DFT results

Crystal, Symmetry, System, Method, Work function [eV]
As3La4O4(100) surface, Amm2, a half layer of LaO termination above As, r²SCAN, 2.7
Ba4Ga5SnSr(10-10) surface, P-6m2, a half layer of Ba termination above 2 Ga, r²SCAN, 2.1
BaMg4Zn, Pmma, "(100) surface, ending in Mg over Mg and Mg", r²SCAN, 3.4
Ir2Mg2PdY3Zn(011) surface, Amm2, a half layer of Mg termination above Ir, r²SCAN, 3.6
Ir2NbTi(001) surface, P4/mmm, Ir termination above Ti, r²SCAN, 4.7
Fe2O9RuSr3(01-12) surface, P-3m1, a half layer of O termination above SrRuO, r²SCAN, 4.4
Pt3Sc2Si2(010) surface, Pbam, Sc termination above Si, r²SCAN, 3.7
Ta3W(001) surface, Immm, Ta termination above Ta, r²SCAN, 4.9
Ti3P-type Nb3Si, P42/n, "(110) surface, ending in Nb over Nb, Nb and Si", r²SCAN, 3.7
CaY5Se6, C2/m, "(001) surface, ending in 3 Se over 3 Y", r²SCAN, 5.0
PuS(0001) surface, R-3m, Pu termination above S, r²SCAN, 3.2
Al8Mn4Zr(100) surface, I4/mmm, ZrAl4 termination above Al, r²SCAN, 4.3
Ni4Ti3Zn(01-12) surface, R-3m, Ni termination above 2 Ti, r²SCAN, 3.7
Bi2SbTe3Y6(001) surface, C2/m, Bi termination above Y, r²SCAN+rVV10, 4.4
C2Fe5(001) surface, C2/c, FeC termination above Fe, r²SCAN, 4.2
CaLaSn(103) surface, I4/mmm, a half layer of Ca termination above La, r²SCAN, 2.3
NbFeGe, Amm2, "(120) surface, ending in half a plane of Fe over Nb", r²SCAN, 3.8
In2Mg4N(103) surface, I41/amd, Mg2In termination above Mg2InN, r²SCAN, 3.7
GeNi2(100) surface, Pnma, Ni termination above Ni and Ge, r²SCAN, 4.8
BaBiCu(0001) surface, P63/mmc, a half layer of Ba termination above CuBi, r²SCAN+rVV10, 1.5
B20 MnSi(100) surface, -, MnSi termination above MnSi, r²SCAN, 4.4
Hf3TiSb2, Immm, "(011) surface, ending in Hf over Hf and Hf", r²SCAN, 3.7
GeNi3S4(111) surface, C2, 2 Ni termination above Ge, r²SCAN, 4.7
CRu3Sc(111) surface, Pm-3m, a half layer of C termination above ScRu3, r²SCAN, 4.8